First-principles data

## MoFePtNi, (100) film, about 7 Å thick
optB86b-vdW results
density of states N(E) averaged over approximately E$_{F}$ ± 0.2 eV: 1.058 states/eV per atom
spin polarisation of the electronic states near the Fermi level: -16.97 %
largest on-site spin moment: 2.579 μ_B

## VNbO$_{4}$ [C2/c], Pb at the vanadium position (Pb$_\text{V}$), 1 of 4 replaced
r²SCAN results
computed largest spacing between adjacent energy levels near the Fermi level: 0.717 eV
computed HOMO-LUMO gap: 0.000 eV

## Ti$_{3}$Ir(110) surface [Fm$\bar{3}$m], film thickness 11.0 Å
r²SCAN results
mean nearest-neighbor separation: 2.636 angstrom
film thickness t from the outermost nuclear positions: 9.162 angstrom
min. internuclear distance: 2.524 angstrom

## Ni$_{2}$CuIn$_{2}$(10$\bar{1}$0) surface [P$\bar{3}$m1], film thickness 7.1 Å
SevenNet-0 (machine-learned potential) results
surface energy: 1.3 J m-2

## Sn$_{3}$GeSSe$_{7}$ [Cm]
HSE06+D3 results
computed direct band gap: 1.309 eV

## SrMg$_{2}$Rh [Cmcm], In at the Mg position (In$_\text{Mg}$), 1 of 16 replaced
r²SCAN results
ΔE$_{sub}$: -0.6 eV

## HgSnBi$_{2}$ [Fm$\bar{3}$m]
HSE results
remark: doubtful: it includes the strain energy of another functional's geometry
formation energy per atom: 0.2 eV/atom

## TiCrIrZn [F-43m], (110) surface, 8.5 Å film
DFT-LDA results
density of states N(E) averaged over approximately E$_{F}$ ± 0.2 eV: 0.817 states/eV per atom
spin polarisation of the electronic states near the Fermi level: -14.17 %
largest on-site spin moment: 2.978 μ_B